Task: estimate the DFT-r2SCAN result for Al₄ZrTi₂O₁₂ in R3̄ (+3% uniaxial strain parallel to [112̄0]) (remark: doubtful).
Answer: harmonic mean of the directional hole effective masses 1.340 m0

Q: What does DFT (LDA) give for BaSrSc₄O₈ in P3̄1m?
A: The heat of formation is -3.52 eV per atom.

Q: What does r2SCAN+rVV10 give for NCl in F4̄3m?
A: The heat of formation is 2.73 eV per atom.

Q: What does mBEEF give for MoCu₃ in Pm3̄n (remark: doubtful: it includes the strain energy of another functional's geometry)?
A: The relative total energy (Pmmn phase taken as zero) is 150.8 meV per atom.

Task: estimate the DFT-r2SCAN result for Sc₉Al₃N₂ in P3̄m1.
Answer: cell volume per atom 18.6 Å3/atom

Q: What does DFT-HSE06 give for Li2TlAsS4 in I-42m (+1.5% biaxial strain in the (100) plane)?
A: The calculated energy band gap is 2.39 eV.

Q: What does DFT-HSE06 give for TaMoSi2C4 in P3m1 (P3m1 order with 30% unlike pairs)?
A: The electronic DOS in a window of about ±0.4 eV centered on the Fermi energy is 0.288 states/eV per atom.

Task: estimate the r2SCAN+D3(BJ)-ATM result for Ca2Sb2O7 in P21 (remark: doubtful).
Answer: ε_∞ (isotropic average) 3.914 and directionally averaged long-wavelength refractive index 1.978